Formula  Space group  System  Method  Remark  Density of states N(E) averaged over approximately E<sub>F</sub> ± 0.4 eV [states/eV per atom]
ScRhAu2  P4/mmm  neutral Rh vacancy, 32-atom cell  GGA-PBEsol  -  0.364
cubic InCoSb  No. 216  Co-site Ir (Ir<sub>Co</sub>), 1 in 8  GAM  -  0.751
tetragonal Ru<sub>2</sub>ZnO<sub>6</sub>  No. 136  -  rVV10  doubtful: the average over energy may be far from the value at the Fermi level itself, and can even change the other way  0.586
rhombohedral RuPtAl<sub>4</sub>  No. 166  neutral Ru antisite on the Al site (Ru<sub>Al</sub>) (10-fold site), 24-atom cell  GGA-PBEsol  -  0.575